Simulation summary

Q: What does ωB97X-D3(BJ) give for gaseous LuBr3⁺ (doublet, cation of: lutetium tribromide)?
A: The shortest Lu-Br distance (center to ligand) is 2.451 Å, the longest Lu-Br distance (center to ligand) is 2.577 Å, the smallest Br-Lu-Br angle is 69 degrees and the largest Br-Lu-Br angle is 117 degrees.